First-principles data

- ZrB12H12 (C2/c): DFT-r2SCAN electron effective mass along b 0.33 m0, electron effective mass along [100] 2.0 m0
- MgCrN2 (magnesium chromium nitride) (P63/mmc): DFT-r2SCAN incompressibility 211 GPa
- Sc-Pd-Cu-Ag compound Sc4Pd2CuAg (R-3m): DFT-r2SCAN dNN(Sc–Cu) 2.79 Å, dNN(Sc–Pd) 2.81 Å, dNN(Sc–Ag) 2.89 Å
- Sc-Co-Ni-Ir compound Sc4CoNi2Ir (R-3m): DFT-r2SCAN magnitude of ms(Co) with SOC 1.48 Bohr magnetons, magnitude of ms(Ni) with SOC 0.62 Bohr magnetons, magnitude of ms(Ir) with SOC 0.19 Bohr magnetons, net spin magnetisation including spin-orbit coupling 1.99 μB per formula unit
- SrNiSn2 (Pnma), 119Sn Mössbauer spectrum: DFT-r2SCAN mean isomer shift δ with respect to CaSnO3 or SnO2 1.98 mm/s
- RbNaLaBr5 (rubidium sodium lanthanum bromide) (C2/c): r2SCAN+rVV10 computed VBM–CBM gap 4.3 eV
- Na3ThI7 (sodium thorium iodide) (Cm): r2SCAN+rVV10 average partial charge on sodium by Bader partitioning 0.87 e, average partial charge on thorium by Bader partitioning 2.27 e, average partial charge on iodine by Bader partitioning -0.70 e
- Ag-Au-Zn compound Ag4Au3Zn (C2/m): DFT-r2SCAN absorption cross section per unit volume of a small sphere in water from 400 to 700 nm 33 μm²/μm³, absorption cross section per unit volume of a small sphere in water from 700 to 1350 nm 1.4 μm²/μm³
- tin ditelluride (SnTe2) (Ibam): r2SCAN+rVV10 electron effective mass mn* (density of states) 0.31 m0, NC (300 K) 4.2e+18 per cm³, energy offset of the second conduction band from the first 2.02 eV, effective mass (holes) 0.75 m0, DOS effective mass m*_DOS (holes) 1.2 m0, 300 K effective density of valence-band states NV 3.1e+19 per cm³
- IrCu5 (C2/m): DFT-r2SCAN ρλ figure of merit along the worst transport axis 11.6 ×10⁻¹⁶ Ω m², spin polarization of the current 8 %
- ZnSc4Se2S (P2/m): DFT-r2SCAN computed VBM–CBM gap 0.0 eV
- Ti2Ni2GeSb (I-42d): DFT-r2SCAN ρλ figure of merit along the worst transport axis 20.9 ×10⁻¹⁶ Ω m²
- stibioclaudetite (SbAsO3): r2SCAN+rVV10 pressure coefficient of the band gap dE_g/dP -94.5 meV/GPa, computed band-gap deformation potential dE_g/d ln V 2.30 eV, computed logarithmic volume derivative of the minimum direct bandgap 2.31 eV, incompressibility K 24.3 GPa
- Ta-V-Pt compound TaVPt14 (P4/mmm): DFT-r2SCAN DOS(EF) 0.94 per eV per atom
- KAuPuSe3 (potassium gold plutonium selenide) (Cmcm): r2SCAN+rVV10 energy above hull (E_hull) 0.0 meV/atom, E_coh per atom 4.01 eV atom⁻¹, ρ 7.44 g cm⁻³
- Li2VO(P2O7) (P21/c): r2SCAN+U total magnetic moment per atom 0.0 Bohr magnetons per atom
- Hf-V-Mo compound Hf3V8Mo (P3m1): DFT-r2SCAN width of the hyperbolic frequency range 0.00 eV, average interband ε₂ between 800 and 2500 nm 55
- BaDyFe4O7 (barium dysprosium iron oxide) (P21): r2SCAN+U volume per atom 14 Å³/atom
- C24H46Cl2P2Pd (P-1): DFT-HSE06 computed VBM–CBM gap 3.9 eV
- Ti-Cr-Rh compound Ti3CrRh2 (Cmmm): DFT-r2SCAN absorption cross section per unit volume of a small sphere in water from 400 to 700 nm 12 μm²/μm³, absorption cross section per unit volume of a small sphere in water from 700 to 1350 nm 3.0 μm²/μm³
- LaZnFeTiO6 (Pc): r2SCAN+U shifted to the HSE06 gap long-wavelength index of refraction 2.14, electronic part of the relative permittivity (εel) 4.57, refractive index n (λ = 589 nm) 2.21, birefringence in the long-wavelength limit 0.049, birefringence Δn at 589 nm 0.053, νd 23
- C10H8Cl2CuN2 (P-1): r2SCAN+rVV10 stiffness coefficient c24 -1.7 GPa, stiffness coefficient c25 0.3 GPa, stiffness coefficient c26 -8.4 GPa, stiffness coefficient c34 7.0 GPa, stiffness coefficient c35 9.5 GPa, stiffness coefficient c36 3.3 GPa
- PtSe2Br2 (C2/m): r2SCAN+rVV10 electron effective mass along a direction 4° from [001] 0.76 m0, effective mass of electrons at an angle of 4° to the normal of the (100) plane 1.8 m0, electron effective mass along b 2.5 m0
- Sc2Co2CuZn5 (P4/mbm): DFT-r2SCAN Sc 3d PDOS per atom integrated over occupied states 2.2, mean energy of the filled scandium 3d states measured from the Fermi level -1.95 eV, Co 3d PDOS per atom integrated over occupied states 8.1, mean energy of the filled cobalt 3d states measured from the Fermi level -1.79 eV, Cu 3d PDOS per atom integrated over occupied states 9.8, mean energy of the filled copper 3d states measured from the Fermi level -3.04 eV